Task: estimate the DFT (r2SCAN) result for a neutral tellurium-on-titanium antisite in Ti4SnTe8 [I-4m2, No. 119] (26-site supercell, all Δμ = 0 relative to the elemental phases).
Answer: formation energy 3.17 eV

Q: What does DFT (LDA) give for a neutral Ir vacancy (next to 3 Fe, 3 Ir and 6 Rh) in Fe2Ir5Rh5 [P-1] (36-atom cell, from the pure elements) (remark: not the ground state; doubtful: it includes the strain energy of another functional's geometry)?
A: The formation energy is 2.49 eV.

Task: estimate the PET-OMat-S (machine-learned potential) result for a neutral nickel-on-manganese antisite in MnNi2Zn [Fm-3m, No. 225] (32-site supercell, all Δμ = 0 relative to the elemental phases).
Answer: formation energy 0.45 eV

Task: estimate the PET-OMat-S (machine-learned potential) result for a neutral ruthenium-on-tantalum antisite in TiTaRu6 [P4/mmm, No. 123] (32-site supercell, all Δμ = 0 relative to the elemental phases).
Answer: formation energy 0.93 eV

Q: What does hybrid DFT (HSE06) give for a neutral vacant platinum site (next to 10 Pt and 2 W) in WPt5 [R32, No. 155] (24-atom cell, W-rich growth conditions) (remark: doubtful: it includes the strain energy of another functional's geometry)?
A: The formation energy is 1.19 eV.

Task: estimate the r2SCAN-L result for a neutral Ta vacancy (13-fold site) in Ta5Sb4 [I4/m] (27-atom cell, Sb-rich) (remark: doubtful: it includes the strain energy of another functional's geometry).
Answer: formation energy 1.25 eV

Task: estimate the DFT (r2SCAN) result for a neutral vacant tantalum site (next to 1 Co, 4 Mo and 3 Ru) in Ta4Mo2RuCo [R-3m, No. 166] (32-site supercell, all Δμ = 0 relative to the elemental phases).
Answer: formation energy 4.59 eV

Q: What does r2SCAN+SOC give for a neutral bismuth-on-tellurium antisite (site 1 of 2) in Sc8Bi3AsTe4 [R-3m, No. 166] (32-site supercell, all Δμ = 0 relative to the elemental phases) (remark: doubtful: it includes the strain energy of another functional's geometry)?
A: The formation energy is 1.07 eV.

Task: estimate the r2SCAN+SOC result for a neutral scandium-on-palladium antisite in Sc4PdAu2Ga [R-3m, No. 166] (32-site supercell, all Δμ = 0 relative to the elemental phases) (remark: doubtful: it includes the strain energy of another functional's geometry).
Answer: formation energy 2.32 eV

Task: estimate the TPSS result for a neutral zinc-on-tantalum antisite in TaCu2Zn3 [P4/mmm, No. 123] (24-site supercell, all Δμ = 0 relative to the elemental phases) (remark: doubtful: it includes the strain energy of another functional's geometry).
Answer: formation energy 0.51 eV

Task: estimate the DFT (r2SCAN) result for a neutral vacant aluminum site (4-fold site) in Ba2Au2Al6Si3 [I4mm, No. 107] (26-site supercell, all Δμ = 0 relative to the elemental phases).
Answer: formation energy 0.35 eV

Q: What does DFT (r2SCAN) give for a neutral vacant zirconium site (site 2 of 3) in Zr5TiN6 [C2/m, No. 12] (36-site supercell, all Δμ = 0 relative to the elemental phases) (remark: doubtful)?
A: The formation energy is 2.46 eV.

Q: What does DFT (LDA) give for a neutral tin-on-calcium antisite in CaLaInSn [F-43m, No. 216] (32-site supercell, all Δμ = 0 relative to the elemental phases) (remark: doubtful: it includes the strain energy of another functional's geometry)?
A: The formation energy is 0.95 eV.

Task: estimate the MACE-MPA-0 (machine-learned potential) result for a neutral molybdenum-on-titanium antisite in TiMoCo6 [Pmm2, No. 25] (32-site supercell, all Δμ = 0 relative to the elemental phases).
Answer: formation energy 0.75 eV

Q: What does MACE-MPA-0 (machine-learned potential) give for a neutral vacant oxygen site (site 2 of 3) in MgY2ZrO6 [P21/c, No. 14] (40-site supercell, all Δμ = 0 relative to the elemental phases)?
A: The formation energy is 6.23 eV.

Q: What does DFT (r2SCAN) give for a neutral zinc-on-titanium antisite (next to 4 Ga and 8 Ti) in Ti6ZnGa [P4/mmm, No. 123] (32-site supercell, all Δμ = 0 relative to the elemental phases)?
A: The formation energy is 0.17 eV.